With r2SCAN+rVV10, we obtain for the band of the umbrella of CH3 bonded to Si (2 modes per cell) at the reacting site before the step O-H* + O-SiMe2(NMe2)* → (O)2SiMe2* + HNMe2 (earlier: SiMe2(NMe2)2 binds at O-H and loses NMe2 as HNMe2) on amorphous InGaZnO4 surface with 6.9 OH groups per nm² (simulation cell of 1.2 nm²) (remark: such values missed their lab check in r2SCAN+rVV10; one small patch, and a learned potential made the glass) a harmonic band position averaged over modes with intensities as weights of 1267 cm^-1 and a harmonic vibrational frequency upon H-to-D isotopic substitution of 1014 cm^-1.
With r2SCAN+rVV10, we obtain for the band of the skeletal bend at C bonded to three C and N (mixed with the motion of the slab's own bonds; the lower in wavenumber of 2 such; 3 modes per cell) at the reacting site after the step Si-H* + Mo(NtBu)2(NMe2)2 → Si-Mo(NtBu)2(NMe2)* + HNMe2 on Si(100)-(2×1):H with one H bonded to each Si of every dimer (simulation cell of 1.2 nm²) (remark: the product may have lower forms) a harmonic band position averaged over modes with intensities as weights of 373 cm^-1 and a harmonic vibrational frequency upon H-to-D isotopic substitution of 319 cm^-1.
Calculations on the Si–B complex (Si(Hf)–B(Si)) in zircon-type hafnium silicate (charge -1, Cs symmetry, local vibrational mode: the 2nd highest of 3, mainly a stretch of O-B, in a phonon gap) with RPBE at r2SCAN's lattice (remark: its lab check passed, but had no case like this) yield a harmonic frequency calculated in the 96-atom host supercell with one k-point of 830 cm^-1.
With HSE, we obtain for the N–Ga complex (N(Ge)–Ga(Ge)) in germanium (at the measured lattice, charge 0, C3v symmetry, local vibrational mode: the 2nd highest of 2) a harmonic frequency calculated in the 64-atom host supercell with one k-point of 412 cm^-1.
With rev-vdW-DF2, we obtain for the band of the bend of OH bonded to two Hf (the highest in wavenumber of 4 such; one mode per cell) at the reacting site before the step O-H* + O-MoO2Cl* → (O)2MoO2* + HCl (earlier: MoO2Cl2 binds at O-H and loses Cl as HCl) on hydroxylated (-111)-oriented monoclinic HfO2 surface with 2.3 × 10¹⁴ terminal and 2.3 × 10¹⁴ bridging OH per cm² (simulation cell of 1.3 nm²) (remark: such values missed their lab check in r2SCAN+rVV10; other bonds also changed, which the equation doesn't show) a band position (harmonic approximation) of 1036 cm^-1.
With GGA-PBEsol, we obtain for the band of the bend of OH bonded to Si (mixed with the Si-O stretch of OH bonded to Si; motion of the slab's own bonds; the higher in wavenumber of 2 such; 2 modes per cell) at the reacting site before the step O-SiMe3* + MoO2Cl2 → O-MoO2Cl* + SiMe3Cl (earlier: SiMe3(NMe2) binds at O-H and loses NMe2 as HNMe2) on (101)-oriented alpha-cristobalite SiO2 with 4.9 Q3 Si-OH surface sites per nm² (simulation cell of 1.6 nm²) (remark: such values missed their lab check in r2SCAN+rVV10) a harmonic band position averaged over modes with intensities as weights of 978 cm^-1.
With rev-vdW-DF2, we obtain for the band of the umbrella of CH3 bonded to Si (2 modes per cell) at the reacting site after the step SiMe3* → SiMe2* + Me* (earlier: SiMe3(NMe2) dissociates at its bond to NMe2) on bare Ru(0001) surface (simulation cell of 1.0 nm²) (remark: such values missed their lab check in r2SCAN+rVV10; the product may have lower forms) a harmonic band position averaged over modes with intensities as weights of 1215 cm^-1.
With r²SCAN, we obtain for the Be–Fe complex (Be(i)–Fe(Ga)) in gallium nitride (charge +1, Cs symmetry, local vibrational mode: the 7th highest of 7, in a phonon gap) (remark: its lab check passed, but had no case like this) a harmonic wavenumber ν̃ of 435 cm^-1 and a harmonic wavenumber after ¹⁴N → ¹⁵N isotope substitution at an N site 1.79 Å from the defect Be atom of 430 cm^-1.
Calculations on the band of the umbrella of CH3 bonded to Si (3 modes per cell) at the reacting site after the step O-H* + SiMe3(NMe2) → O-SiMe3* + HNMe2 on OH-terminated α-Al2O3(1-102) with 4.1 terminal OH nm⁻² and 4.1 bridging OH nm⁻² (simulation cell of 1.2 nm²) with rev-vdW-DF2 (remark: such values missed their lab check in r2SCAN+rVV10; the product may have lower forms) yield a harmonic band position averaged over modes with intensities as weights of 1230 cm^-1.
Calculations on the H–Y complex (H(i)–Y(Ca)) in calcium fluoride [Fm-3m, no. 225] (charge 0, C4v symmetry, local vibrational mode: the 2nd highest of 3, 2-fold degenerate) with RPBE at r2SCAN's lattice yield a harmonic wavenumber ν̃ of 1008 cm^-1.
Calculations on a gain peak (mostly the antisymmetric C-H stretch of CH3 bonded to Si) in the infrared difference spectrum (after less before, reacting groups only, field normal to the surface, 20 cm-1 line width) of the step N-H* + SiMe3(NMe2) → N-SiMe3* + HNMe2 on β-Si3N4(10-10) with 4.5 NH2/nm² and 4.5 NH/nm² (simulation cell of 1.3 nm²) with r2SCAN+rVV10 (remark: such values missed their lab check in r2SCAN+rVV10; the product may have lower forms) yield a band position (harmonic approximation) of 3086 cm^-1.
With RPBE at r2SCAN's lattice, we obtain for the N–Al complex (N(O)–Al(In)) in bixbyite indium oxide [Ia-3, no. 206] (charge 0, C1 symmetry, local vibrational mode: the 2nd highest of 3, in a phonon gap) (remark: its lab check passed, but had no case like this) a harmonic wavenumber ν̃ of 277 cm^-1.
Calculations on the band of the antisymmetric Ga-N stretch of N bonded to two C and two Ga (mixed with the skeletal bend at N bonded to two C and two Ga; skeletal bend at Ga bonded to N and three O; one mode per cell) at the reacting site after the step SiMe3(NMe2) → SiMe3* + NMe2* on clean β-Ga2O3(010) slab (simulation cell of 1.4 nm²) with GGA-PBEsol (remark: such values missed their lab check in r2SCAN+rVV10; the product may have lower forms) yield a band position (harmonic approximation) of 486 cm^-1.
With r²SCAN, we obtain for the O–N complex (O(P)–N(P)) in gallium phosphide (charge 0, Cs symmetry, local vibrational mode: the 2nd highest of 5) a harmonic wavenumber ν̃ of 485 cm^-1, a harmonic frequency calculated in the 64-atom host supercell with one k-point of 482 cm^-1 and a localised-mode wavenumber in the harmonic approximation for ¹⁵N rather than ¹⁴N on the defect's N site of 470 cm^-1.
Calculations on the band of the S-H stretch of weakly hydrogen-bonded SH2 bonded to Zn (the highest in wavenumber of 4 such; one mode per cell) on cubic (zinc-blende) ZnS(110) with H2S adsorbed two-thirds molecularly and one-third dissociatively as SH and H, at one molecule per surface Zn site (simulation cell of 1.2 nm²) with rev-vdW-DF2 yield a band position (harmonic approximation) of 2331 cm^-1.
Calculations on the band of the rock of CH3 bonded to Zn (2 modes per cell) at the reacting site after the step Zn(CH3)2(g) + H* → ZnCH3* + CH4(g) (at a surface P atom; with one H on each dimer) on H-covered In0.5Ga0.5P(001) 2×2 surface (simulation cell of 1.3 nm²) with r2SCAN+rVV10 (remark: the product may have lower forms) yield a harmonic band position averaged over modes with intensities as weights of 688 cm^-1 and a harmonic vibrational frequency upon H-to-D isotopic substitution of 524 cm^-1.
Calculations on B on Mg's site next to F on O's site in MgO [Fm-3m] (charge +2, Cs symmetry, local vibrational mode: the 2nd highest of 4) with r²SCAN (remark: its lab check passed, but had no case like this) yield a harmonic wavenumber ν̃ of 1146 cm^-1 and an ω_harm (defect B: ¹¹B → ¹⁰B) of 1187 cm^-1.
With r2SCAN+rVV10, we obtain for the band of the antisymmetric deformation of CH3 bonded to O (2 modes per cell) at the reacting site before the step OMe* → O* + CH3* (earlier: OMe is adsorbed alone) on bare Rh(111) surface (simulation cell of 1.0 nm²) (remark: such values missed their lab check in r2SCAN+rVV10) a harmonic band position averaged over modes with intensities as weights of 1463 cm^-1 and a harmonic vibrational frequency upon H-to-D isotopic substitution of 1057 cm^-1.
Calculations on the F–Mg complex (F(i)–Mg(Si)) in 4H-silicon carbide (4H polytype, charge 0, Cs symmetry, local vibrational mode: the 2nd highest of 6, mainly a stretch of C-F) with HSE06 at r2SCAN's lattice (remark: may lie within the host's longitudinal optical band) yield a harmonic wavenumber ν̃ of 1013 cm^-1.
With rev-vdW-DF2, we obtain for the band of the bend of CH bonded to two C and two Mo (mixed with the C-C stretch of CH bonded to two C and two Mo; the highest in wavenumber of 5 such; one mode per cell) at the reacting site after the step C5H5* → C5H4* + H* (earlier: Cp is adsorbed alone) on bare Mo(110) (1.1 nm² cell) (remark: such values missed their lab check in r2SCAN+rVV10; the product may have lower forms) a band position (harmonic approximation) of 1091 cm^-1.
Calculations on the F–Si complex (F(i)–Si(Zr)) in monoclinic zirconia (charge -1, C1 symmetry, local vibrational mode: the highest of 4, shared by the defect's Si and F) with PBEsol at r2SCAN's lattice (remark: its lab check passed, but had no case like this) yield a harmonic wavenumber ν̃ of 1038 cm^-1.
With PBEsol at r2SCAN's lattice, we obtain for Si on As's site next to a vacancy of As in zinc-blende GaAs [F-43m] (charge 0, C1 symmetry, local vibrational mode: the 3rd highest of 3, mainly a stretch of Ga-Si) a harmonic frequency calculated in the 64-atom host supercell with one k-point of 339 cm^-1.